Simulation summary

| Crystal | Space group | System | Theory | Remark | Result |
|---|---|---|---|---|---|
| beta-GaS | P6<sub>3</sub>/mmc | [11-20], [1-100] shear strain component = +6.75% | r2SCAN+D3(BJ) | - | electron effective mass 0.45 m_0 |
| TaVNi6 | Pmm2 | +1.2% biaxial strain in the (010) plane | PET-OMat-S (machine-learned potential) | - | E(ε) − E(0) 3.986 meV/atom; avg. in-plane stress (+ = tension) 4.496 GPa |
| YSc<sub>4</sub>Ir<sub>5</sub> | P4/mmm | (001) biaxial strain, ε = +1.6% | BEEF-vdW | - | theoretical E<sub>gap</sub> 0.00 eV |
| CsCl-type TiRu | - | - | DFT-PBEsol | - | bulk modulus B<sub>0</sub> 234 GPa |
| HfZr<sub>2</sub>TiTe<sub>8</sub> | P2/m | - | rVV10 | - | bulk modulus B<sub>0</sub> 31 GPa |
| Hf2Ir2Co2GaAl | P-4m2 | - | TM | - | total magnetic moment per atom 0.25 μB/atom |
| Al<sub>7</sub>P<sub>2</sub>As<sub>3</sub>Bi<sub>2</sub> | R3m | - | MS0 | doubtful: the gap is so narrow that the bands may be crossed or inverted | theoretical E<sub>gap</sub> 0.11 eV |
| ReFe<sub>2</sub>Al | F-43m | - | r2SCAN-L | - | volume 12.7 Å³/atom |
| Mo<sub>2</sub>Pt<sub>2</sub>S<sub>5</sub>Te<sub>3</sub> | P3m1 | - | r2SCAN+D3(BJ) | - | density of states within about 0.4 eV of the Fermi energy 0.424 states/eV per atom |
| Bi<sub>2</sub>LaInO<sub>6</sub> | R3 | - | DFT-PBEsol | doubtful | hole effective mass (harmonic mean over directions) 3.667 m_0 |
| orthorhombic HgO | - | uniaxial strain ε = +0.75% along [100] | rev-vdW-DF2 | - | electron effective mass 1.16 m_0 |
| ReCoIn | I4mm | - | DFT-PBEsol | without LO-TO splitting | highest optical phonon frequency at Γ 246 cm⁻¹ |